First-principles data

orthorhombic Y<sub>3</sub>TaSe<sub>7</sub> (space group Cmcm) by MACE-MPA-0 (machine-learned potential) => softest optical mode frequency at q = 0 (negative if unstable) -59.51 cm^-1
RaSr2Cd6As6 (space group P-31m) by PET-MAD-S 1.6 (machine-learned potential) => atomic volume 27.0 Å^3/atom